Simulation summary

Within r2SCAN+rVV10, CoRuP (Pnma, No. 62) is found to have a maximum local magnetic moment of 1.02 μ_B, a μ0M of 0.55 T, a modulus of the electron spin polarization P(EF) of 55 % and a ferromagnetic stabilization energy relative to the lowest competing magnetic order of 50.1 meV per magnetic atom. Ba2RhCuAs2 (Pmmn, No. 59) was studied in r²SCAN, where its maximum local magnetic moment equals 0.15 μ_B, its μ0M equals 0.02 T, its modulus of the electron spin polarization P(EF) equals 37 % and its ferromagnetic stabilization energy relative to the lowest competing magnetic order equals 6 meV per magnetic atom. Within r2SCAN+rVV10, Rb2Te2 (Pbam, No. 55) is found to have a crystal density of 4.55 g/cm^3 and an atomization energy per atom of 2.68 eV atom⁻¹. Within GGA-PBE, LiAl2C2 (P-3m1, No. 164) is found to have a magnetic moment of 0.0 μB per atom. Within PBEsol+DMFT at 600 K, paramagnetic, Sr3CoO4 (C2/c, No. 15) (double counting: following, kelvin: 600) is found to have a PM-state E_gap (DMFT) of 2.8 eV, a largest dynamically screened local magnetic moment along a single axis in the paramagnetic phase (DMFT) of 2.9 μ_B and a largest unscreened (instantaneous) local moment along one axis within DMFT of 2.90 μ_B. Within r²SCAN, Cu3PO4 (R3c, No. 161) is found to have a magnetic moment of 0.0 μB per atom. Ti4Fe5Sb4 (P-43m, No. 215) was studied in GGA-PBE, where its magnetic moment equals 0.1 μB per atom. Within r2SCAN+rVV10, NaCu2InI6 (C2/m, No. 12) is found to have an atomic volume of 33 Å3/atom. Within HSE, HgCl (Pna21, No. 33) is found to have a theoretical energy band gap of 3.5 eV. In experiments on HgCl (I4/mmm), the band gap is 3.5 eV. Ir5Pd2P3 (Cmcm, No. 63) was studied in r²SCAN, where its magnetic moment equals 0.0 μB per atom. LiBa2InS4 (Ama2, No. 40) was studied in r2SCAN+rVV10, where its crystal density equals 4.21 g/cm^3 and its atomization energy per atom equals 4.36 eV atom⁻¹. Within GGA-PBE, Mg2CoNi3 (P63/mmc, No. 194) is found to have an atomic volume of 13 Å3/atom. LaBC5 (Amm2, No. 38) was studied in r²SCAN, where its ΔHf equals -0.2 eV atom⁻¹. Within HSE, NaAlO(CO3) (P-6, No. 174) is found to have a ΔHf of -2.1 eV atom⁻¹. ThHfBr8 (C2, No. 5) was studied in HSE, where its theoretical smallest direct band-gap energy Eg,dir equals 3.18 eV. Within r²SCAN, LaNi3B2 (P6/mmm, No. 191) is found to have a ΔHf of -0.3 eV atom⁻¹. MgTa2Si2 (P4/mbm, No. 127) was studied in r²SCAN, where its crystal density equals 9.30 g/cm^3, its atomization energy per atom equals 5.72 eV atom⁻¹ and its Fermi-level density of states equals 0.49 per eV per atom. Ba6Ho3AlO12 (R-3) was studied in HSE, where its crystal density equals 6.97 g/cm^3 and its energy relative to competing phases equals 44 meV/atom. calcium ferrite-type NaV2O4 was studied in r²SCAN, where its magnetic moment equals 0.4 μB per atom. Cr2TiAsO8 (Imm2, No. 44) was studied in r²SCAN, where its theoretical smallest direct band-gap energy Eg,dir equals 0.28 eV. MgZnGeSe4 (I-4, No. 82) was studied in HSE, where its theoretical smallest direct band-gap energy Eg,dir equals 2.89 eV. Within r²SCAN, GaZrTe (I4/mmm) is found to have a ΔHf of -0.8 eV atom⁻¹. Ca3As2 (P-3m1, No. 164) was studied in r²SCAN, where its atomic volume equals 28 Å3/atom. K2Mg3SiP4 (C222, No. 21) was studied in LAK, where its magnetic moment equals 0.0 μB per atom.